- Cu<sub>5</sub>NiMg<sub>2</sub> (P4/mmm, no. 123): r2SCAN hyperbolic bandwidth 0.00 eV, average interband dielectric loss factor ε″ over the 800–2500 nm band 28
- Ba5Au6 (Cmmm): r2SCAN plasma energy ħω_p 3.11 eV, rms Fermi velocity ⟨v_F²⟩^(1/2) 4.43 ×10⁵ m/s, ρ<sub>0λ</sub> product 25.2 ×10⁻¹⁶ Ω m², ω<sub>p</sub>,min 2.19 eV, max. plasma freq. 3.70 eV, ρλ product along the best axis 18.7 ×10⁻¹⁶ Ω m²
- HfP2 (Pnma): r2SCAN imaginary part of the dielectric constant due to interband transitions at 3 eV 20, imaginary part of the dielectric constant due to interband transitions at 5 eV 15
- AgBaBSe<sub>3</sub> (C2/m, no. 12): r²SCAN+rVV10 energy separation between the two highest valence bands 0.05 eV
- Fe<sub>2</sub>Sr<sub>3</sub>TeO<sub>9</sub> (P-3m1, no. 164): r²SCAN+U shifted to the HSE06 gap direct-transition absorption onset at α = 1 × 10⁴ cm⁻¹ 4.18 eV, calculated E<sub>onset</sub> − E<sub>g</sub> 0.15 eV, direct-transition absorption onset at α = 10 × 10⁴ cm⁻¹ 4.32 eV, absorption coefficient at 589 nm from direct transitions 0.00 per μm, photovoltaic efficiency limit of a 0.5 μm film from direct optical transitions 0.0 %
- C8H14CdO12 (P-1): r²SCAN+rVV10 shifted to the HSE06 gap principal refractive index at 589 nm (35° from b) 1.47, refractive index n at 33° from [100] (λ = 589 nm) 1.63, refractive index at 589 nm nearly normal to the ab plane 1.87
- RhNiTiMg (F-43m, no. 216): r2SCAN Re(ε) at 633 nm 4.6, imaginary part of the dielectric constant at a wavelength of 633 nm 18
- RhCr<sub>5</sub> (P4/mmm, no. 123): r2SCAN color coordinate L* 79, a* value -1, colour coordinate b* 2, C* value in CIELAB color space 2
- PrPd3S4 (Pm-3n): r2SCAN Re(ε) at 633 nm 7.4, imaginary part of the dielectric constant at a wavelength of 633 nm 15
- Bi<sub>3</sub>Nb<sub>12</sub>Ta (Pmmm, no. 47): r2SCAN nearest-neighbour Nb–Nb distance 2.54 angstrom, Ta–Nb nearest-neighbor distance 2.91 angstrom, Nb–Bi nearest-neighbor distance 2.99 angstrom
- C<sub>8</sub>H<sub>7</sub>Cl<sub>2</sub>N<sub>3</sub>S (P-1, no. 2): r²SCAN+rVV10 elastic stiffness constant C<sub>24</sub> -0.2 GPa, elastic stiffness constant C<sub>25</sub> -3.5 GPa, elastic stiffness constant C<sub>26</sub> -1.3 GPa, elastic stiffness constant C<sub>34</sub> 1.2 GPa, elastic stiffness constant C<sub>35</sub> -6.4 GPa, elastic stiffness constant C<sub>36</sub> 0.2 GPa
- Pd<sub>2</sub>BiTe<sub>2</sub> (P6<sub>3</sub>/mmc, no. 194): r²SCAN+rVV10 imaginary part of the dielectric constant due to interband transitions at 3 eV 11, imaginary part of the dielectric constant due to interband transitions at 5 eV 4.7
- Na3B3O5(OH)2 (Pnma): HSE06 calculated energy gap 6.41 eV
- CuNiAuO4 (Imma): r²SCAN+U O 2p orbital occupancy per atom 5.0, O 2p-band center vs. E<sub>F</sub> (occupied states) -4.32 eV
- HfK<sub>4</sub>Te<sub>4</sub> (P4<sub>2</sub>/nmc, no. 137): r²SCAN+rVV10 mean Bader atomic volume of potassium 24.3 Å^3, mean Bader atomic volume of hafnium 17.2 Å^3, mean Bader atomic volume of tellurium 63.4 Å^3
- YMg4Ga2 (P42/mnm): r2SCAN plasma energy ħω_p 4.03 eV, rms Fermi velocity ⟨v_F²⟩^(1/2) 5.62 ×10⁵ m/s, ρ<sub>0λ</sub> product 18.2 ×10⁻¹⁶ Ω m², ω<sub>p</sub>,min 3.98 eV, max. plasma freq. 4.12 eV, ρλ product along the best axis 17.3 ×10⁻¹⁶ Ω m²
- K2PtI6 (P4/mnc): r²SCAN+rVV10 mean Bader atomic volume of potassium 23.2 Å^3, mean Bader atomic volume of platinum 18.6 Å^3, mean Bader atomic volume of iodine 44.6 Å^3
- Au<sub>2</sub>NiMo (P4mm, no. 99): r2SCAN Mo-site V<sub>zz</sub> 2.02 ×10²¹ V/m², EFG asymmetry parameter η at the Mo site 0.00, Mo quadrupolar coupling constant C<sub>Q</sub> (absolute value) 1.07 MHz, frequency of the uppermost Mo NQR line 0.322 MHz, Ni-site V<sub>zz</sub> -1.37 ×10²¹ V/m², EFG asymmetry parameter η at the Ni site 0.00
- Y2MnSbO7 (Imma): r²SCAN+U (remark: elastically unstable) ρ 5.79 g/cc
- MnRuIrSi (F-43m): HSE06 calculated energy gap 0.00 eV
- InZr<sub>2</sub>YN (P4/mmm, no. 123): r2SCAN Y 4d orbital occupancy per atom 2.1, Y 4d-band center vs. E<sub>F</sub> (occupied states) -2.50 eV, Zr 4d orbital occupancy per atom 2.8, Zr 4d-band center vs. E<sub>F</sub> (occupied states) -2.21 eV, In 5s orbital occupancy per atom 1.1, In 5s-band center vs. E<sub>F</sub> (occupied states) -6.44 eV
- Ba2Ir2Ga5 (P4/mmm): r2SCAN Re(ε) at 633 nm 9.5, imaginary part of the dielectric constant at a wavelength of 633 nm 11
- FeSnF<sub>6</sub>·6H<sub>2</sub>O (R-3, no. 148): HSE06 calculated minimum direct band gap 2.62 eV, bandgap calculated with spin–orbit coupling (SOC) 2.59 eV
- C12H10B2N2O2 (P21/c): r²SCAN+rVV10 mean Bader atomic volume of carbon 10.5 Å^3, mean Bader atomic volume of hydrogen 5.9 Å^3, mean Bader atomic volume of boron 6.2 Å^3, mean Bader atomic volume of oxygen 16.5 Å^3, mean Bader atomic volume of nitrogen 16.4 Å^3